PBEsol ΔSCF on r²SCAN+rVV10 geometries run on hydroxylated monoclinic HfO2(-111) surface (2.3 terminal OH/nm², 2.3 bridging OH/nm²), surface Hf atom (bonded to 6 O, and to O of the adsorbate; 1.9 Å below the adsorbate-free surface's top heavy atom) beside the adsorbed product of the step O-Hf(NEt2)3* + H2O → O-Hf(NEt2)2(OH)* + HNEt2 (earlier: Hf(NEt2)4 binds at O-H and loses NEt2 as HNEt2), adsorption density 0.76 nm⁻² (remark: its lab check passed, but had no case like this; the product may have lower forms; less sure for a transition metal in a compound) finished: Hf 4f7/2 BE shift from the substrate signal = -0.04 eV
HSE06 ΔSCF on r²SCAN+rVV10 geometries run on α-cristobalite SiO2(101) surface with 4.9 F atoms per nm², Hf atom (bonded to 4 Cl, and to F of the surface) of intact adsorbed HfCl4, adsorption density 0.61 nm⁻² (remark: not checked against measurements; less sure for a transition metal in a compound) finished: Hf 4f7/2 chemical shift referenced to the hafnium atom bonded to 4 Cl in the free HfCl4 molecule = -0.58 eV